At the HSE06 hybrid DFT level, Pb₂Mo (I4/mcm) shows a cell volume per atom of 22.3 Å³/atom.
At the HLE17 level, CuIr₂Y₂ (Immm) (uniaxial ε_[010] = -4.5%, ε⊥ = 0) shows a theoretical band gap of 0.00 eV.
According to MS-B86bl, CuPtLaCa (Amm2) has a density of electronic states g(E) within roughly 0.2 eV on either side of the Fermi level of 0.689 states/eV per atom and a mean carrier speed at the Fermi energy of 3.771 10⁵ m/s.
At the TPSS level, ordered Mg₀.₇₅Hg₀.₂₅S (Cmmm) (remark: doubtful) shows a mh* (harmonic average over directions) of 0.477 m₀.
According to optB88-vdW, SnPb₃SeTe₃ (P4/mmm) ((001) in-plane biaxial strain of +3%) has a strain energy of 20.05 meV per atom and an average in-plane stress (tensile positive) of 2.843 GPa.
According to DFT (PBEsol), RuWN (P2/m) (remark: without LO-TO splitting) has a top zone-centre optical mode of 660 cm⁻¹.
According to PET-MAD-S 1.6 (machine-learned potential), Ag₃PtTa₂ (R3̄m) has a min. optical phonon freq. at Γ (imag. as negative) of -56.14 cm⁻¹.
At the r2SCAN meta-GGA level, BiAgLi₂Cl₆ (R3) shows a min. optical phonon freq. at Γ (imag. as negative) of 47.28 cm⁻¹, a mean high-frequency relative permittivity of 3.728, a polarization-averaged long-wavelength refractive index of 1.931 and an optical birefringence (extraordinary minus ordinary) of -0.024.
At the MACE-MPA-0 (machine-learned potential) level, Rb2InBi (Cmcm) (on the lattice of Rb2AuBi) (remark: without LO-TO splitting) shows a top zone-centre optical mode of 111 cm⁻¹.
At the r2SCAN meta-GGA level, Cu₂AgPd₃ (P3̄m1) shows a unit cell dimension a of 2.754 Å, a lattice constant c of 13.01 Å, a mass density of 10.77 g/cm^3, a mean nearest-neighbour distance of 2.633 Å, a d_min(Cu–first shell) of 2.607 Å and a longest Cu bond length in the first coordination shell of 2.754 Å.
At the HSE06 hybrid DFT level, rubidium hydrosulfide (Cmcm) ((001) in-plane biaxial strain of +2%) shows a theoretical Eg (direct) of 4.184 eV.
At the revTPSS level, SnCaTe₂ (P4/mmm) shows a mh* (harmonic average over directions) of 0.052 m₀.
Experiment gives unstrained AlZr2 (phase not stated) a band gap of 0 eV (metallic, no gap). At the DFT (PBEsol) level, AlZr₂ (I4/mmm) (in the unit cell of Ti₂Al) shows a theoretical band gap of 0.00 eV.
According to DFT-LDA, VAu₃Te₄ (P4̄3m) has a B0 of 31 GPa.
According to r2SCAN meta-GGA, In₂Hf (P4/mmm) has a unit cell dimension a of 3.110 Å, a lattice constant c of 7.282 Å, a mass density of 9.622 g/cm^3, a mean nearest-neighbour distance of 2.949 Å and an average distance from Hf to its 12 nearest neighbors of 3.114 Å.
According to HSE06 hybrid DFT, Cs2AcLaSe3S (Pm) has an average distance from S to its 3 nearest neighbors of 2.969 Å and an average distance from Se to its 3 nearest neighbors of 3.090 Å.
At the DFT (PBEsol) level, gadolinium oxyfluoride (R3̄m) shows a min. optical phonon freq. at Γ (imag. as negative) of 99.59 cm⁻¹.
According to SevenNet-l3i5 (machine-learned potential), Ti2V2NiZn (I-4m2) (remark: doubtful: it relaxed to a cell whose proportions differ from the given one's by over 8%) has a ΔHf of -0.16 eV atom⁻¹.
At the r2SCAN meta-GGA level, PbBaF₄ (P4/mmm) shows a theoretical band gap of 4.38 eV.
According to r2SCAN+D4+SOC, Ga₂Sb₂Te₅Se (Cm) (remark: doubtful) has a me* of 0.40 m₀.
At the OFR2 level, CsK2TlCl4 (P2/m) (+1.6% biaxial strain in the (001) plane) shows a theoretical band gap of 4.09 eV.
At the r2SCAN meta-GGA level, ordered Cd₀.₂₅Mg₀.₇₅Te (Pmm2) shows a cell volume per atom of 34.1 Å³/atom.
At the HSE06 hybrid DFT level, SrTiF6 (R-3m) (-2.25% biaxial strain in the (0001) plane) shows a theoretical Eg (direct) of 6.646 eV.
At the AM05 level, Zn3Pt6CoNi2 (C2/m) shows a theoretical band gap of 0.00 eV.
According to SCAN, RbTlHfF6 (P312) (on the lattice of CsTlHfF6) has a theoretical Eg (direct) of 5.676 eV.
At the PET-OMAD-S (machine-learned potential) level, NbTaLa₂Se₈ (C2) shows a B0 of 48 GPa.
At the DFT (PBEsol) level, Pt₂TaZn (Pmm2) (remark: without LO-TO splitting) shows a top zone-centre optical mode of 192 cm⁻¹.
At the DFT (PBEsol) level, BaAu3Ge (I4mm) shows a ρ × λ parallel to the c axis of 20.86 10⁻¹⁶ Ω m².
At the r2SCAN meta-GGA level, Ni₂HfLaGe₂ (P3̄m1) (in the unit cell of LaTiNi₂Ge₂) shows a mean nearest-neighbour distance of 2.559 Å and a ⟨d⟩ from the Hf site to its 12 NNs of 2.743 Å.
According to B1WC, Ti₂Ba₃O₇ (Fmm2) (7.5 GPa) has a theoretical band gap of 3.27 eV.
According to r2SCAN meta-GGA, Bi2S2Te (I4/mmm) has a ΔHf of -0.18 eV atom⁻¹.
In experiments on unstrained AlN (hexagonal, P63mc), the band gap is 6.28 eV (0 K). At the r2SCAN meta-GGA level, wurtzite aluminum nitride ((112̄0) in-plane biaxial strain of -1.6%) shows a theoretical band gap of 5.05 eV.